PbMoO5 (C2/c, monoclinic)
functional: r2SCAN+U
theoretical density: 5.19 g/cm³
energy relative to the most stable decomposition products: 148 meV atom⁻¹

Mg6ZnAlSbTe7 (Pmn2_1, orthorhombic)
functional: r2SCAN+rVV10
volume: 32 Å3/atom

SrIr2As2 (P3_221, trigonal)
functional: r2SCAN+rVV10
ΔHf: -0.7 eV atom⁻¹

Rb5AgP2 (Immm, orthorhombic)
functional: r2SCAN
calculated bandgap energy: 0.3 eV

In2GaO4(OH) (Pmn2_1, orthorhombic)
functional: r2SCAN
bulk modulus B: 143 GPa

Sr8MgAl3Nb4O24 (Pm-3m, cubic)
functional: r2SCAN
modulus of rigidity: 105 GPa
modulus of elasticity: 261 GPa

LiBaAgSiO4 (I-4, tetragonal)
functional: HSE06
calculated bandgap energy: 3.8 eV

CuReO4 (I-4, tetragonal)
functional: r2SCAN+U+rVV10
magnetic moment per atom: 0.0 μB/atom

Nb4FeOs3Sb4 (P-43m, cubic)
functional: r2SCAN
theoretical density: 10.66 g/cm³
energy relative to the most stable decomposition products: 15 meV atom⁻¹
cohesive energy: 5.75 eV atom⁻¹

MgZrN2 (R-3m, rhombohedral)
functional: r2SCAN, with the LDA for the positron
positron lifetime in the defect-free lattice: 134 ps

Li23N8H (P3m1, trigonal)
functional: HSE06
ΔHf: -0.4 eV atom⁻¹

K2LuHfO3N (Pnma)
functional: HSE06
calculated bandgap energy: 4.1 eV